Simulation summary

Calculations on a bilayer of GaSe-type Ga2SSe (Se-Ga-Ga-S from the bottom) on H-MoTe2 in AbA AccA stacking (site letters run upward, cations lowercase and anions uppercase, layers constrained to equal in-plane lattice constants) with optB86b-vdW (remark: not checked against measurements) yield a ΔV (top vacuum − bottom vacuum) of -251.5 mV.